According to DFT (PBEsol), P in place of Sc at the Al₃Sc(111) / TaN(0001) (WC-type, Ta-terminated) coincidence interface (interfacial solute density of one atom per 0.87 nm², 1:4 surface cells in coincidence at 0°, TaN side strained by -1.6% and -1.6%) (remark: the same calculation in r2SCAN missed its lab check; an idealized interface, with no sites tried inside the TaN; the conductor would break within itself first) has a free-surface minus interface segregation energy per solute atom (Rice-Wang, negative = embrittling), with the solute on the TaN fracture surface of -1.14 eV. At the RPBE level, Ag impurity in the Σ7 (0001) twist GB of hcp Ru (areal solute density 1/1.33 nm⁻²) (remark: only its sign in r2SCAN was checked against measurements) shows a solute-induced change in the work of separation per solute atom in the Rice-Wang model, lowest-energy site on either fracture surface (negative = embrittling) of -1.39 eV. According to r2SCAN meta-GGA, Hf at the bcc Mo Σ9 (114)[11̄0] symmetric tilt GB (areal solute density 1/0.84 nm⁻²) (remark: only its sign was checked against measurements) has a solute-induced change in the work of separation per solute atom in the Rice-Wang model, lowest-energy site on either fracture surface (negative = embrittling) of 0.47 eV and a change in work of separation per area, solute in the most favourable surface site on either side of the fracture of 0.09 J/m^2. According to DFT (PBEsol), interstitial C at the metastable form of the coincidence interface of Si-terminated NiSi2(111) with N-terminated TiN(111) (interfacial solute density of one atom per 0.88 nm², 7:12 surface cells in coincidence at 10.9°, TiN side strained by -2.8% and -2.8%) (remark: the same calculation in r2SCAN missed its lab check; an idealized interface, with no sites tried inside the TiN; the clean interface may be only metastable; the fracture surfaces are metastable; the conductor would break within itself first) has a free-surface minus interface segregation energy per solute atom (Rice-Wang, negative = embrittling), with the solute on the NiSi₂ fracture surface of 0.44 eV. At the r2SCAN meta-GGA level, an atom of tungsten replacing aluminum at the coincidence interface joining the (111) face of Al₃Sc to the (0001) face of ruthenium (interfacial solute density of one atom per 0.87 nm², 3:13 surface cells in coincidence at 16.1°, ruthenium layer strained by 2.7% and 2.7%) (remark: this method missed its lab check; an idealized interface, with no sites tried inside the Ru; the conductor would break within itself first) shows a free-surface minus interface segregation energy per solute atom (Rice-Wang, negative = embrittling), with the solute on the Al₃Sc fracture surface of 0.30 eV and a solute effect on work of separation, ΔW_sep per unit area, solute on the Al₃Sc cleavage surface of 0.06 J/m^2. According to DFT (PBEsol), ruthenium on Sc sites in the Al₃Sc(111) / Ti-terminated TiN(111) coincidence interface (interfacial solute density of one atom per 0.87 nm², 1:4 surface cells in coincidence at 0°, TiN side strained by -3.4% and -3.4%) (remark: the same calculation in r2SCAN missed its lab check; an idealized interface, with no sites tried inside the TiN; the conductor would break within itself first) has a free-surface minus interface segregation energy per solute atom (Rice-Wang, negative = embrittling), with the solute on the Al₃Sc fracture surface of 0.13 eV. At the RPBE level, Ag substituting for Ru at the Σ3 (111)[1-10] symmetric tilt grain boundary in CsCl-type RuAl (one solute atom per 0.62 nm²) (remark: not checked against measurements; the fracture surfaces are metastable) shows a solute-induced change in the work of separation per solute atom in the Rice-Wang model, lowest-energy site on either fracture surface (negative = embrittling) of -2.24 eV. According to RPBE, Cu substituting for Mo at the coincidence interface of tetragonal MoSi2(110) with N-terminated TiN(111) (one solute atom per 0.71 nm², matched at 4:9 surface cells, rotated by 0.1°, TiN strained by 0.9% and 0.6%) (remark: the same calculation in r2SCAN missed its lab check; an idealized interface, with no sites tried inside the TiN; the fracture surfaces are metastable) has a free-surface minus interface segregation energy per solute atom (Rice-Wang, negative = embrittling), with the solute on the MoSi₂ fracture surface of -1.56 eV.